Computed values

We ran r²SCAN on a defect pair of a lithium interstitial and a germanium atom occupying a silicon lattice site in low quartz (SiO2) (most stable geometry for each charge state) (remark: not checked against measurements) and found that its ΔV_rel (q = -1, E_F = E_V) is 37.1 Å3, its relaxation volume ΔV_rel of the -1 charge state, Fermi energy at the conduction band edge is 22.2 Å3, its biaxial strain coefficient of the formation energy ((001) plane, tensile strain positive) in charge state -1, Fermi energy at the valence-band maximum is -186 meV/%, its strain derivative of the defect formation energy for uniaxial stress along [100] (tensile strain positive), charge state -1, E_F at the VBM, minimum over defect orientations is -106 meV/% and its max ∂E_form/∂ε for [100] uniaxial stress, tension positive, maximum taken over orientations, charge state q = -1, ε_F = VBM is -29 meV/%. When Mg on Al's site next to Zr on Al's site in wurtzite AlN (P63mc) (in its lowest form at each charge) is calculated with DD-r²SCAN (remark: not checked against measurements), the ΔV_rel (q = +1, E_F = E_V) is 13.6 Å3, the relaxation volume ΔV_rel of the +1 charge state, Fermi energy at the conduction band edge is 20.7 Å3, the biaxial strain coefficient of the formation energy ((001) plane, tensile strain positive) in charge state +1, Fermi energy at the valence-band maximum is -301 meV/%, the strain derivative of the defect formation energy for uniaxial stress along [100] (tensile strain positive), charge state +1, E_F at the VBM, minimum over defect orientations is -109 meV/% and the max ∂E_form/∂ε for [100] uniaxial stress, tension positive, maximum taken over orientations, charge state q = +1, ε_F = VBM is -106 meV/%. When a defect pair of a magnesium atom occupying a silicon lattice site and an arsenic atom occupying a silicon lattice site in 4H-SiC (P6_3mc, No. 186) (most stable geometry for each charge state) is calculated with HSE06 (remark: not checked against measurements), the defect relaxation volume for q = 0 is 9.3 Å3, the biaxial strain coefficient of the formation energy, (001) plane, tensile strain positive, charge state q = 0 is -235 meV/%, the minimum ∂E_form/∂ε over orientations, uniaxial tension along [100] with lateral relaxation, charge state 0 is -123 meV/% and the strain derivative of the defect formation energy for uniaxial stress along [100] (tensile strain positive), charge state 0, maximum over defect orientations is -69 meV/%. We ran r²SCAN on the bound P–vacancy pair, with the vacancy on the Rh site, in cubic RhAl (Pm-3m, No. 221) (P coordinated by 8 Al and 6 Rh) (remark: rough, from a coarse k-mesh) and found that its relaxation volume is 3.4 Å3. When C_{i} migration in tetragonal RuO2 (P4_2/mnm, No. 136) (top of the minimum-energy path for diffusion along [001], 2 O in the first coordination shell of C) is calculated with r²SCAN (remark: run without spin, though r2SCAN would give the crystal moments; rough, from a coarse k-mesh), the relaxation volume is 10.8 Å3. We ran HSE06 on a cobalt atom occupying a tin lattice site in rutile SnO2 (P4_2/mnm, No. 136) (most stable geometry for each charge state) (remark: the spin is unsure; not checked against measurements) and found that its ΔV_rel (q = +1, E_F = E_V) is -10.3 Å3 and its relaxation volume ΔV_rel of the +1 charge state, Fermi energy at the conduction band edge is -1.5 Å3. When interstitial N next to a vacancy of Al in Al6Re (Cmcm) (vacancy on the 8f Al site, in another hole beside the vacant site) is calculated with r²SCAN, the relaxation volume in a 224-site supercell is 5.2 Å3, the nearest defect atom–Al distance is 1.84 Å and the distance from the N defect atom to the center of the vacant site is 2.99 Å. When a defect pair of a silicon antisite on the hafnium site and a nitrogen atom occupying an oxygen lattice site in tetragonal HfSiO4 (I4_1/amd, No. 141) (most stable geometry for each charge state) is calculated with r²SCAN (remark: not checked against measurements), the ΔV_rel (q = +1, E_F = E_V) is -9.4 Å3, the relaxation volume ΔV_rel of the +1 charge state, Fermi energy at the conduction band edge is -5.4 Å3, the biaxial strain coefficient of the formation energy ((001) plane, tensile strain positive) in charge state +1, Fermi energy at the valence-band maximum is 332 meV/%, the strain derivative of the defect formation energy for uniaxial stress along [100] (tensile strain positive), charge state +1, E_F at the VBM, minimum over defect orientations is 134 meV/% and the max ∂E_form/∂ε for [100] uniaxial stress, tension positive, maximum taken over orientations, charge state q = +1, ε_F = VBM is 181 meV/%. When a defect pair of a selenium atom occupying a phosphorus lattice site and a phosphorus antisite on the indium site in zinc blende InP (most stable geometry for each charge state) is calculated with HSE06 (remark: the pair may not be bound), the ΔV_rel (q = +2, E_F = E_V) is 0.1 Å3, the relaxation volume ΔV_rel of the +2 charge state, Fermi energy at the conduction band edge is 28.5 Å3, the biaxial strain coefficient of the formation energy ((001) plane, tensile strain positive) in charge state +2, Fermi energy at the valence-band maximum is 0 meV/%, the strain derivative of the defect formation energy for uniaxial stress along [110] (tensile strain positive), charge state +2, E_F at the VBM, minimum over defect orientations is -38 meV/% and the max ∂E_form/∂ε for [110] uniaxial stress, tension positive, maximum taken over orientations, charge state q = +2, ε_F = VBM is 37 meV/%. We ran r²SCAN on Ca on Hf's site next to Nb on Hf's site in monoclinic HfO2 (P21/c) (in its lowest form at each charge) (remark: the pair may not be bound; not checked against measurements) and found that its ΔV_rel (q = -3, E_F = E_V) is 13.5 Å3 and its relaxation volume ΔV_rel of the -3 charge state, Fermi energy at the conduction band edge is 10.9 Å3. We ran DD-r²SCAN on a vanadium interstitial in diamond-cubic Ge (Fd-3m, No. 227) (most stable geometry for each charge state) and found that its ΔV_rel (q = +1, E_F = E_V) is 12.4 Å3, its relaxation volume ΔV_rel of the +1 charge state, Fermi energy at the conduction band edge is 20.2 Å3, its lower bound over defect orientations of the formation energy change per unit tensile biaxial strain in the (001) plane, charge +1, Fermi level at VBM is -89 meV/%, its maximum dE_f/dε over defect orientations for biaxial tensile strain in the (001) plane, q = +1, E_F at the VBM is -67 meV/%, its strain derivative of the defect formation energy for uniaxial stress along [110] (tensile strain positive), charge state +1, E_F at the VBM, minimum over defect orientations is -44 meV/% and its max ∂E_form/∂ε for [110] uniaxial stress, tension positive, maximum taken over orientations, charge state q = +1, ε_F = VBM is -33 meV/%. We ran HSE06 on a defect pair of a magnesium atom occupying a gallium lattice site and a beryllium atom occupying a gallium lattice site in β-Ga2O3 (most stable geometry for each charge state) (remark: the pair may not be bound; not checked against measurements) and found that its ΔV_rel (q = -2, E_F = E_V) is -3.1 Å3, its relaxation volume ΔV_rel of the -2 charge state, Fermi energy at the conduction band edge is -17.9 Å3, its biaxial strain coefficient of the formation energy ((001) plane, tensile strain positive) in charge state -2, Fermi energy at the valence-band maximum is 47 meV/% and its formation energy change per unit tensile strain under [100] uniaxial stress, q = -2, E_F at the valence band maximum is -7 meV/%. We ran HSE06 on Hf on La's site next to Hf on La's site in hexagonal La2O3 (P-3m1) (in its lowest form at each charge) (remark: depends on the cell's size; energies and stresses disagree on it; not checked against measurements) and found that its ΔV_rel (q = -2, E_F = E_V) is 3.4 Å3 and its relaxation volume ΔV_rel of the -2 charge state, Fermi energy at the conduction band edge is 1.8 Å3. We ran r²SCAN on the bound B–vacancy pair, with the vacancy on the Al site, in cubic PtAl2 (Fm-3m, No. 225) (B coordinated by 3 Pt and 3 Al) (remark: rough, from a coarse k-mesh) and found that its relaxation volume is -6.6 Å3. When Ca on Zr's site next to Ge on Zr's site in monoclinic ZrO2 (P21/c) (in its lowest form at each charge) is calculated with r²SCAN (remark: the pair may not be bound; not checked against measurements), the ΔV_rel (q = -4, E_F = E_V) is 21.5 Å3, the relaxation volume ΔV_rel of the -4 charge state, Fermi energy at the conduction band edge is 21.0 Å3, the biaxial strain coefficient of the formation energy ((001) plane, tensile strain positive) in charge state -4, Fermi energy at the valence-band maximum is -388 meV/% and the formation energy change per unit tensile strain under [100] uniaxial stress, q = -4, E_F at the valence band maximum is -256 meV/%. When Cl_{i} migration in trigonal W2C (P-31m, No. 162) (highest TS for 2D diffusion in the (001) plane, Cl coordination: 6 W + 5 C) is calculated with r²SCAN (remark: rough, from a coarse k-mesh), the relaxation volume is 15.5 Å3. When a defect pair of a missing aluminum atom and a ruthenium interstitial in trigonal Ni2Al3 (P-3m1, No. 164) (vacancy on the 1a Al site, in a hole beside the vacant site) is calculated with r²SCAN, the relaxation volume in a 180-site supercell is -0.9 Å3, the nearest defect atom–Al distance is 2.49 Å, the distance from the Ru defect atom to the center of the vacant site is 2.37 Å and the Q_Bader(Ru), defect atom is -2.65 e. When a defect pair of a missing magnesium atom and a scandium atom occupying a magnesium lattice site in B1 MgO (most stable geometry for each charge state) is calculated with HSEsol (remark: not checked against measurements), the ΔV_rel (q = +1, E_F = E_V) is 4.9 Å3 and the relaxation volume ΔV_rel of the +1 charge state, Fermi energy at the conduction band edge is 15.0 Å3. We ran DD-r²SCAN on a defect pair of a magnesium atom occupying an aluminum lattice site and a germanium atom occupying an aluminum lattice site in α-Al2O3 (R-3c, No. 167) (most stable geometry for each charge state) (remark: the pair may not be bound; not checked against measurements) and found that its ΔV_rel (q = -2, E_F = E_V) is 17.0 Å3, its relaxation volume ΔV_rel of the -2 charge state, Fermi energy at the conduction band edge is 1.0 Å3, its biaxial strain coefficient of the formation energy ((001) plane, tensile strain positive) in charge state -2, Fermi energy at the valence-band maximum is -743 meV/%, its strain derivative of the defect formation energy for uniaxial stress along [100] (tensile strain positive), charge state -2, E_F at the VBM, minimum over defect orientations is -294 meV/% and its max ∂E_form/∂ε for [100] uniaxial stress, tension positive, maximum taken over orientations, charge state q = -2, ε_F = VBM is -241 meV/%. We ran HSE06 on a defect pair of oxygen on a lattice site and boron on a lattice site in cubic diamond (C) (most stable geometry for each charge state) (remark: the spin is unsure) and found that its ΔV_rel (q = -1, E_F = E_V) is 5.5 Å3, its relaxation volume ΔV_rel of the -1 charge state, Fermi energy at the conduction band edge is 4.7 Å3, its lower bound over defect orientations of the formation energy change per unit tensile biaxial strain in the (001) plane, charge -1, Fermi level at VBM is -327 meV/%, its maximum dE_f/dε over defect orientations for biaxial tensile strain in the (001) plane, q = -1, E_F at the VBM is -200 meV/%, its strain derivative of the defect formation energy for uniaxial stress along [110] (tensile strain positive), charge state -1, E_F at the VBM, minimum over defect orientations is -205 meV/% and its max ∂E_form/∂ε for [110] uniaxial stress, tension positive, maximum taken over orientations, charge state q = -1, ε_F = VBM is 7 meV/%. We ran HSE06 on interstitial Pd in zinc-blende ZnS (F-43m) (in the lowest form on its migration path) (remark: not checked against measurements) and found that its defect relaxation volume for q = 0 is 10.4 Å3. We ran r²SCAN on the bound P–vacancy pair, with the vacancy on the Al site, in tetragonal Ru2Al3 (I4/mmm, No. 139) (minimum-energy Al position, P coordination: 5 Ru + 5 Al) (remark: rough, from a coarse k-mesh) and found that its relaxation volume is -2.0 Å3. We ran DD-r²SCAN on a defect pair of a zinc atom occupying a gallium lattice site and a silicon atom occupying a gallium lattice site in cubic GaAs (most stable geometry for each charge state) and found that its defect relaxation volume for q = 0 is -4.1 Å3, its (dE_f/dε_∥)_min over orientations, (001) biaxial strain, tension positive, q = 0 is 19 meV/%, its upper bound over defect orientations of the formation energy change per unit tensile biaxial strain in the (001) plane, defect charge 0 is 23 meV/%, its minimum ∂E_form/∂ε over orientations, uniaxial tension along [110] with lateral relaxation, charge state 0 is 9 meV/% and its strain derivative of the defect formation energy for uniaxial stress along [110] (tensile strain positive), charge state 0, maximum over defect orientations is 12 meV/%. When a defect pair of a missing oxygen atom and an aluminum atom occupying a silicon lattice site in sinoite (Si2N2O) (most stable geometry for each charge state) is calculated with DD-r²SCAN (remark: not checked against measurements), the ΔV_rel (q = +1, E_F = E_V) is 8.7 Å3, the relaxation volume ΔV_rel of the +1 charge state, Fermi energy at the conduction band edge is 18.8 Å3, the biaxial strain coefficient of the formation energy ((001) plane, tensile strain positive) in charge state +1, Fermi energy at the valence-band maximum is -82 meV/% and the formation energy change per unit tensile strain under [100] uniaxial stress, q = +1, E_F at the valence band maximum is 61 meV/%. We ran r²SCAN on N migration by the interstitial mechanism in TiSi2 (Cmcm) (at the highest saddle for diffusion within the (010) plane, N next to 3 Si and 1 Ti) (remark: rough, from a coarse k-mesh) and found that its relaxation volume is 10.3 Å3. We ran HSEsol on a defect pair of a lithium atom occupying a zinc lattice site and a lithium atom occupying a zinc lattice site in wurtzite ZnO (most stable geometry for each charge state) (remark: the pair may not be bound; not checked against measurements) and found that its ΔV_rel (q = -2, E_F = E_V) is -5.9 Å3, its relaxation volume ΔV_rel of the -2 charge state, Fermi energy at the conduction band edge is -10.6 Å3, its biaxial strain coefficient of the formation energy ((001) plane, tensile strain positive) in charge state -2, Fermi energy at the valence-band maximum is 67 meV/%, its strain derivative of the defect formation energy for uniaxial stress along [100] (tensile strain positive), charge state -2, E_F at the VBM, minimum over defect orientations is 17 meV/% and its max ∂E_form/∂ε for [100] uniaxial stress, tension positive, maximum taken over orientations, charge state q = -2, ε_F = VBM is 19 meV/%. When Cu on Cd's site in zinc-blende CdTe (F-43m) (in its lowest form at each charge) is calculated with DD-r²SCAN (remark: not checked against measurements), the defect relaxation volume for q = 0 is -21.6 Å3, the (dE_f/dε_∥)_min over orientations, (001) biaxial strain, tension positive, q = 0 is -4 meV/%, the upper bound over defect orientations of the formation energy change per unit tensile biaxial strain in the (001) plane, defect charge 0 is 58 meV/%, the minimum ∂E_form/∂ε over orientations, uniaxial tension along [110] with lateral relaxation, charge state 0 is -2 meV/% and the strain derivative of the defect formation energy for uniaxial stress along [110] (tensile strain positive), charge state 0, maximum over defect orientations is 29 meV/%. When a chlorine interstitial in cubic Nb (Im-3m, No. 229) (ground-state configuration, Cl adjacent to 6 Nb) is calculated with r²SCAN (remark: rough, from a coarse k-mesh), the relaxation volume is 20.5 Å3. When S on Ta's site in rock-salt TaC (Fm-3m) is calculated with PBEsol (remark: not checked against measurements), the relaxation volume is -1.0 Å3, the biaxial strain coefficient of the formation energy, (001) plane, tensile strain positive is 34 meV/% and the strain derivative of the defect formation energy under uniaxial tension along [100] is 15 meV/%. We ran r²SCAN on a defect pair of a nitrogen atom occupying an oxygen lattice site and a germanium atom occupying an indium lattice site in cubic In2O3 (most stable geometry for each charge state) (remark: not checked against measurements) and found that its ΔV_rel (q = +3, E_F = E_V) is 4.5 Å3 and its relaxation volume ΔV_rel of the +3 charge state, Fermi energy at the conduction band edge is 20.7 Å3. We ran PBEsol on Ga on W's site next to a vacancy of W in W (Im-3m) (in the lowest form on its migration path) (remark: this method missed its lab check) and found that its relaxation volume is -6.5 Å3. When the bound Cl–vacancy pair, with the vacancy on the Si site, in tetragonal WSi2 (I4/mmm, No. 139) (Cl coordinated by 5 W and 5 Si) is calculated with r²SCAN (remark: rough, from a coarse k-mesh), the relaxation volume is 5.8 Å3.